Simulation summary

Q: What does PET-OMat-S (machine-learned potential) give for C1 Pb1 Si1 Sn1 in P3m1 (remark: without LO-TO splitting)?
A: The highest optical phonon frequency at Γ is 756 cm^-1.

Q: What does PBE give for Hg1 Mg1 S2 in P3m1 (+2% [0001] uniaxial strain, lateral dimensions fixed) (remark: without LO-TO splitting)?
A: The highest optical phonon frequency at Γ is 301 cm^-1.